Computed values

DFT (PBE) run on InSc5N6 (P2/m) finished: direction-averaged hole mass m_h (harmonic mean) = 0.443 mₑ, Hill shear modulus = 135.0 GPa, isotropic Young's modulus in the Voigt–Reuss–Hill (VRH) scheme = 328.0 GPa, ν_H = 0.215, polycrystalline P-wave velocity = 8.631 km/s
DFT (PBEsol) run on InAlN2 (P3m1), +1.5% biaxial strain in the (0001) plane, other dimensions held finished: direction-averaged hole mass m_h (harmonic mean) = 0.383 mₑ, energy difference ΔE with respect to the unstrained lattice = 6.371 meV atom⁻¹, half-trace of the in-plane stress tensor (compression negative) = 5.012 GPa